| Compound | Symmetry | Functional | Result |
|---|---|---|---|
| YMgRh2 | P4/mmm, No. 123 | DFT-r2SCAN | interband part of Im ε(ω) at a photon energy of 0.5 eV 28; interband part of Im ε(ω) at a photon energy of 0.75 eV 47; interband part of Im ε(ω) at a photon energy of 1 eV 44; interband part of Im ε(ω) at a photon energy of 1.25 eV 28; interband part of Im ε(ω) at a photon energy of 1.5 eV 19; interband part of Im ε(ω) at a photon energy of 2 eV 13 |
| LaPd4CuSb2 | R-3m, No. 166 | DFT-r2SCAN | interband part of Im ε(ω) at a photon energy of 0.5 eV 63; interband part of Im ε(ω) at a photon energy of 0.75 eV 52; interband part of Im ε(ω) at a photon energy of 1 eV 31; interband part of Im ε(ω) at a photon energy of 1.25 eV 18; interband part of Im ε(ω) at a photon energy of 1.5 eV 16; interband part of Im ε(ω) at a photon energy of 2 eV 12 |
| Zr2Pt9Al | P4/mmm, No. 123 | DFT-r2SCAN | interband part of Im ε(ω) at a photon energy of 3 eV 24; interband part of Im ε(ω) at a photon energy of 5 eV 9.3 |
| Rh4CuGa5 | P4/mmm | DFT-r2SCAN | interband part of Im ε(ω) at a photon energy of 3 eV 11; interband part of Im ε(ω) at a photon energy of 5 eV 5.7 |
| V2MoIn | P4/mmm, No. 123 | DFT-r2SCAN | interband part of Im ε(ω) at a photon energy of 3 eV 25; interband part of Im ε(ω) at a photon energy of 5 eV 12 |
| MgIn12Sn3 | P4/mmm, No. 123 | DFT-r2SCAN | interband part of Im ε(ω) at a photon energy of 0.5 eV 211; interband part of Im ε(ω) at a photon energy of 0.75 eV 105; interband part of Im ε(ω) at a photon energy of 1 eV 62; interband part of Im ε(ω) at a photon energy of 1.25 eV 46; interband part of Im ε(ω) at a photon energy of 1.5 eV 33; interband part of Im ε(ω) at a photon energy of 2 eV 17 |
| Ca3Zn4Si2 | C2/m, No. 12 | DFT-r2SCAN | interband part of Im ε(ω) at a photon energy of 0.5 eV 13; interband part of Im ε(ω) at a photon energy of 0.75 eV 11; interband part of Im ε(ω) at a photon energy of 1 eV 13; interband part of Im ε(ω) at a photon energy of 1.25 eV 28; interband part of Im ε(ω) at a photon energy of 1.5 eV 27; interband part of Im ε(ω) at a photon energy of 2 eV 17 |
| Al4Si | I4/m, No. 87 | DFT-r2SCAN | interband part of Im ε(ω) at a photon energy of 0.5 eV 197; interband part of Im ε(ω) at a photon energy of 0.75 eV 127; interband part of Im ε(ω) at a photon energy of 1 eV 53; interband part of Im ε(ω) at a photon energy of 1.25 eV 32; interband part of Im ε(ω) at a photon energy of 1.5 eV 29; interband part of Im ε(ω) at a photon energy of 2 eV 31 |